molecule of H2 occupying an interstice of a low-density amorphous InGaZnO4 network (mass density 5.24 g/cm³), E_F = E_C, H2 gas reference / DD-PBE0 (remark: a learned potential made the glass; not checked against measurements) / standard deviation over sites beside voids of the formation energy (charge 0, where H2 stays whole): 0.03 eV
interstitial N2 in amorphous InGaZnO_x (In:Ga:Zn = 2:1:2), E_F = E_C, N2 gas reference / DD-PBE0 (remark: a learned potential made the glass; not checked against measurements; without dispersion) / standard deviation over sites beside voids of the formation energy (charge 0): 0.49 eV